{"compound": "pristine (0001) facet of α-phase Al2O3", "system": "surface Al atom (bonded to 5 O; 1.1 Å below the adsorbate-free surface's top heavy atom; one of 2 alike) beside reacted NF3 (split into NO (with O from the slab, with no bond to the surface) and 3 × F (on Al)), coverage 0.73 per nm²", "method": "PBEsol ΔSCF on r2SCAN+rVV10 geometries", "remark": "its lab check passed, but had no case like this; its calibration, in a metal, may not carry over; other products may be lower", "core-level Al 2p3/2 binding energy (from the vacuum level of the adsorbate-free surface, calibrated to one measured line) [eV]": 78.60}